Computed values

We ran LDA on MoSi2-type Au2Al in I4/mmm (+0.5% biaxial strain in the (001) plane) (remark: without LO-TO splitting) and found that its top optical phonon is 215 cm⁻¹. When tetragonal Ru2PtNi in P4mm is calculated with MACE-MPA-0 (machine-learned potential), the bulk modulus is 229 GPa. When hexagonal hafnium monosilicide in P63/mmc is calculated with r2SCAN-L (remark: doubtful), the mean Fermi velocity is 4.741 10⁵ m/s. When monoclinic ferrous pyrophosphate in C2/m is calculated with GAM, the net moment is 0.73 μB per atom.